Computed values

## wurtzite gallium(III) nitride in P63mc, Ta_Ga, charge +1, spin 1/2, about Cs symmetry, nucleus: Ga with 4 N at 1.92 to 1.96 Å, 3.27 Å from the atom with the most spin, mean of 2 alike
DD-PBE0 on HSE06 geometries results
remark: the isotropic part lacks core polarization
Fermi contact term for ⁶⁹Ga: 143 MHz
axial hyperfine coupling constant b of ⁶⁹Ga (with A∥ = a + 2b): 5.32 MHz

## gaseous Ni(iPr-amd), name: (N,N'-diisopropylacetamidinato)nickel
G0W0@ωB97X-D3(BJ)//ωB97X-D3(BJ) results
remark: not checked against measurements
ionization energy of occupied level 13, counted from the highest, degenerate levels grouped: 10.1 eV
ionization energy of occupied level 14, counted from the highest, degenerate levels grouped: 10.9 eV
ionization energy of occupied level 15, counted from the highest, degenerate levels grouped: 10.9 eV
ionization energy of occupied level 16, counted from the highest, degenerate levels grouped: 11.2 eV
ionization energy of occupied level 17, counted from the highest, degenerate levels grouped: 11.8 eV
ionization energy of occupied level 18, counted from the highest, degenerate levels grouped: 11.9 eV

## amorphous In-Ga-Zn oxide (In:Ga:Zn = 2:1:2), nearest metal to an H on metal at an O vacancy holding one H (charge +1)
r²SCAN ΔSCF results
remark: not checked against measurements; a learned potential made the glass; some sites include a lasting rearrangement of the glass
1-sigma scatter of the Ga 2p core-electron binding energy shift (ΔCEBE) across 9 sites where the atom concerned is gallium: 0.12 eV
1-sigma scatter of the In 3d core-electron binding energy shift (ΔCEBE) across 4 sites where the atom concerned is indium: 0.19 eV
1-sigma scatter of the Zn 2p core-electron binding energy shift (ΔCEBE) across 8 sites where the atom concerned is zinc: 0.25 eV

## hydroxylated monoclinic HfO2 (-111) with terminal and bridging OH densities of 2.3 and 2.3 nm⁻² respectively, reaction O-H* + O-SiH(NMe2)2* → (O)2SiH(NMe2)* + HNMe2 (later ligand exchange; following O-H* + SiH(NMe2)3 → O-SiH(NMe2)2* + HNMe2; the grafted Si is bonded to one O of the surface), in-plane supercell area of 1.31 nm²
r²SCAN+rVV10 results
remark: other bonds change too
Si–O interatomic distance for the new bond in the product structure: 1.65 angstrom

## pristine Mo(110), band of the W-F stretch of F bonded to W (one mode per cell) at the reacting site before the step WF4* → WF3* + F* (earlier: WF6 dissociates at its bond to F, then the fragment gives F to the face), in-plane cell area of 1.1 nm²
rev-vdW-DF2 results
average length of the stretching bonds: 1.871 angstrom

## h-boron nitride, B_N, μ_tot(q = +1) = 1 μB, μ_tot(q = 0) = 0 μB
HISS + one-dimensional multiphonon theory with HSE06 coupling results
remark: one vibration describes it poorly; depends on where the coupling is taken; such values missed their lab check badly, and real capture can be far faster
σ_p (direct multiphonon, 300 K, q = 0): 7.5e-15 cm²

## tetragonal zirconium orthosilicate in I41/amd, B_Si
DD-RSH-CAM results
remark: this method missed its lab check on levels
FWHM at 300 K of the luminescence from electron capture by a centre of charge 0: 0.88 eV

## single Co adatom at an A step (with a square microfacet) of Pd(111)
transition-state theory on RPBE with PBEsol's prefactor results
remark: the same calculation in r2SCAN+rVV10 missed its lab check on barriers; the adatom is metastable, as it's lower once it enters or rearranges the surface; the slab's magnetism may be an artefact; only a scale, as the barrier is under 3 kT
adatom jump rate per path on the terrace at 250 °C: 2.4e+11 s⁻¹
adatom jump rate per path on the terrace at 400 °C: 4.2e+11 s⁻¹